{"formula": "interstitial H near the interface of nitrided SiO2 on the polar faces of 4H-SiC", "case": "0.3 Å into the amorphous SiO2 from interface 2, the C face, (000-1), of 4H-SiC against nitrided SiO2, bonded to 1 N at charge +1, bonded to 1 C at charge -1", "xc": "HISS", "remark": "one site in one model; shallow levels aren't counted; includes a wider rearrangement of the stack; its rebonding leaves an atom further out short of a bond", "lowest-formation-energy charge state with the Fermi level at the valence band edge of 4H-SiC [e]": 1, "stable charge state at the CBM of 4H-SiC [e]": -1}